Computed values

Task: estimate the r2SCAN+rVV10 on rescaled PBEsol geometries result for the {100}-microfaceted close-packed step (A step) on the (111) surface of cubic Rh (space group Fm-3m, #225) (unreconstructed, monatomic step, from vicinal (223), terrace width 10.8 Å) (remark: run without spin, though a magnetic state lies lower; such dipoles came out smaller than the few measured ones).
Answer: electric dipole moment of one repeat length of step (positive for work function change ΔΦ < 0) 0.156 D

Task: estimate the DFT-r2SCAN result for a vacancy of O next to interstitial H in alpha-quartz SiO2 (space group P3221) (in its lowest form at each charge) (remark: not checked against measurements).
Answer: ΔV_rel (q = -1, EF = EV) -1.6 Å3, V_rel (q = -1, EF = CBM) -16.5 Å3, sensitivity of the defect formation energy to biaxial tensile strain in the (001) plane, charge state -1, electron chemical potential at the VBM -5 meV/%, strain derivative of the defect formation energy for uniaxial stress along [100] (tensile strain positive), charge state -1, EF at the VBM, minimum over defect orientations -9 meV/% and upper limit over orientations of the formation energy vs. tensile strain slope, uniaxial stress along [100], charge -1, Fermi energy at the valence band edge 11 meV/%

Task: estimate the r2SCAN on r2SCAN+rVV10 geometries result for an N atom (in C6H16NSi; bonded to 2 C and Si, and to Si of the surface) of reacted SiH3(NiPr2) (split into C6H16NSi (on Si) and H (on Si)) on clean (100) surface of silicon with p(2×2) ordering of buckled dimers (at a coverage of 0.85/nm²) (remark: other products may be lower).
Answer: N Bader charge (ground state) -1.55 e, net Bader charge of the core-ionized nitrogen atom, core-hole charge included -1.36 e and change in adsorbate Bader electron population from the ground state to the core-hole state (overestimates electron transfer) 0.42

Task: estimate the ωB97M-V/SMD//B3LYP-D4 with 12 explicit outer waters result for [MoO₃(C₂H₃O₂)(C₂H₄O₂)]⁻ dissolved in water (octahedral, singlet, ligand bound by 3 carboxyl O, protonated at carboxyl O; ligand, in any protonation state: acetate).
Answer: summed IAO partial charge of the outer waters -0.36 e

Q: What does rev-vdW-DF2 give for CH₃C(CH)CH* → CH₃CCH* + CH* on Al/Ir-terminated IrAl(110) (remark: this method missed its lab check)?
A: The transition-state energy relative to the adsorbed reactant is 1.25 eV.

Q: What does HSE06 ΔSCF on r2SCAN+rVV10 geometries give for an O atom (bonded to C) of intact adsorbed tricarbonyl(2,3-dimethylbutadiene)ruthenium on monoclinic HfO₂(-111) hydroxylated to 2.3 bridged and 2.3 terminal OH groups/nm² (at a coverage of 0.76/nm²) (remark: not checked against measurements)?
A: The core-level O 1s binding-energy shift (relative to O bonded to C in gaseous Ru(dmbd)(CO)3) is 0.14 eV.

Q: What does r2SCAN+rVV10 give for a metal-ferroelectric-metal stack of (001)-oriented P4mm BaTiO₃ and Ag(001) electrodes at zero bias (16 cation planes thick, ending in TiO2 below and BaO above, fcc Ag strained to fit the film, abrupt single-domain model, polarized toward the top interface, planes counted from the interface that the polarization points away from) (remark: not checked against measurements)?
A: The out-of-plane polar cation–anion displacement δz in cation plane 13 is 0.13 Å, the out-of-plane polar cation–anion displacement δz in cation plane 14 is 0.12 Å, the out-of-plane polar cation–anion displacement δz in cation plane 15 is 0.12 Å and the out-of-plane polar cation–anion displacement δz in cation plane 16 is 0.14 Å.

Task: estimate the transition-state theory on r2SCAN+rVV10 (no better than guessing on published processes) result for the initial uptake of (cyclopentadienyl)tris(dimethylamido)hafnium with no inhibitor on bare Cu(111) versus amorphous SiO2 with 4.1 F per nm² (precursor supplied at 10 Pa) (remark: this method missed its lab check on sticking probabilities; first steps on ideal surfaces, not a film's selectivity; one patch of a glass that a learned potential made; the limits are for a further step that takes 1 s or no time; the slab has a lower form; this approach missed its lab check on selectivity; uptake on Cu(111) may be too high).
Answer: lower limit of log10 of the uptake rate on Cu(111) over that on fluorinated SiO2 (150 °C) 0.1, lower limit of log10 of the uptake rate on Cu(111) over that on fluorinated SiO2 (250 °C) 1.1, lower limit of log10 of the uptake rate on Cu(111) over that on fluorinated SiO2 (350 °C) 1.6, upper limit of log10 of the uptake rate on Cu(111) over that on fluorinated SiO2 (150 °C) 4.5, upper limit of log10 of the uptake rate on Cu(111) over that on fluorinated SiO2 (250 °C) 7.7 and upper limit of log10 of the uptake rate on Cu(111) over that on fluorinated SiO2 (350 °C) 9.4